Computed values

Formula  Symmetry  Method  Remark  Energy relative to the composition-weighted average of LaAlO3 and YAlO3 in their R-3c forms [meV per atom]
rhombohedral LaYAl2O6  R32  PBEsol  doubtful: the cell and its end members may not have kept one structure  17.21